Simulation summary

Gd3WO6Cl3 in P6_3/m was studied in DFT (r2SCAN) (remark: without LO-TO splitting), where its highest zone-center phonon equals 796 cm⁻¹.
Within DFT (r2SCAN), Sm2Mo3O12 in C2/c (remark: without LO-TO splitting) is found to have a highest zone-center phonon of 933 cm⁻¹.
Within PBEsol+U, gamma-Ti3O5 in C2/c (remark: without LO-TO splitting) is found to have a highest zone-center phonon of 739 cm⁻¹.
DyCo3B2 in P6/mmm was studied in DFT (r2SCAN) (remark: without LO-TO splitting), where its highest zone-center phonon equals 607 cm⁻¹.
Within DFT (r2SCAN), hexagonal SmH3 in P-3c1 (remark: has imaginary modes; without LO-TO splitting) is found to have a highest zone-center phonon of 1333 cm⁻¹.
Within r2SCAN+rVV10, MgAl2Te4 in I-4 (remark: without LO-TO splitting) is found to have a highest zone-center phonon of 333 cm⁻¹.
Within r2SCAN+rVV10, SeS in C2 (remark: without LO-TO splitting) is found to have a highest zone-center phonon of 539 cm⁻¹.
Within DFT (r2SCAN), AgGaAl4S8 in P-42m (remark: without LO-TO splitting) is found to have a highest zone-center phonon of 516 cm⁻¹.